Calculated properties

Ru5Ni3 [Im-3m]; PBEsol; volume: 12.5 Å³ per atom
CrRu3Al2 [Cmmm]; PBEsol; lattice constant a: 4.200 Å; lattice constant b: 12.56 Å; lattice constant c: 2.942 Å; density: 8.758 g/cm³; mean distance to the nearest neighbour: 2.537 Å
CH3Cl [P2_1/c], at 2 GPa; HSE06+D3(BJ) (remark: without LO-TO splitting); top optical phonon: 3229 cm⁻¹
Co2Ag2Cu3 [I4mm]; r2SCAN; largest spin moment on one atom: 2.067 μB
C2Cl4N3P [Cmcm], +1% biaxial strain in the (001) plane, other dimensions held; r2SCAN+D3(BJ); hole mass (harmonic mean over directions): 1.984 m_e; energy relative to the unstrained cell: 0.365 meV/atom; mean in-plane stress, positive in tension: 0.293 GPa
Ag3AuZn2O8 [P-1], on the lattice of Ag3AuCd2O8; HSE06; theoretical smallest direct gap: 2.416 eV
Ta2MnPd9 [I4/mmm], I4/mmm order with 67% unlike pairs; PET-OMat-S (machine-learned potential) (remark: not the ground state); volume: 15.5 Å³ per atom
Si5C3 [P-4m2], at 6 GPa; TPSS; volume: 11.4 Å³ per atom
WV2O6 [P42/mnm], +0.75% uniaxial strain along [100]; HSE06; net moment: 0.44 μB per atom
CaTiSeO6 [P312]; SevenNet-l3i5 (machine-learned potential); lowest optical phonon at the zone centre (negative if imaginary): 107.3 cm⁻¹
MnFeNi4Ga2 [P4/mmm]; MACE-MPA-0 (machine-learned potential); lowest optical phonon at the zone centre (negative if imaginary): 138.2 cm⁻¹
Ge2SnS3Se3 [P3m1]; r2SCAN+rVV10; energy of formation: -0.32 eV per atom
Hf4Ru3Co [Pmmm]; PBEsol; energy of formation: -0.67 eV per atom
B19 VPt; r2SCAN+rVV10; density of states within about 0.2 eV of the Fermi level: 0.965 states/eV per atom; mean Fermi velocity: 3.255 10⁵ m/s
Pt5NiGe3 [Amm2], at 6 GPa; r2SCAN; longest distance from Ge to its first shell of neighbours: 2.922 Å; change in volume: -2.928 %
Au8InSn2 [C2/m]; PBEsol; lowest optical phonon at the zone centre (negative if imaginary): 30.47 cm⁻¹